crystal  space group  method  volume [Å³/atom]
AlPtRuTi  P4mm  PBEsol  14.2
BaH4S2Sr3  Cm  PET-MAD-S 1.6 (machine-learned potential)  22.1
BaO7Sb2Sr  Amm2  MACE-MPA-0 (machine-learned potential)  15.3
H4Ra4STe  Cmmm  PBEsol  26.2
AgCaNRhSr  Pmmm  HSE06  20.9
BaMo2O8Tl2  R-3m  HSE06  18.6
AuNiSn6  R-3  r2SCAN+rVV10  23.6
NbTa5  R-3m  OFR2  18.3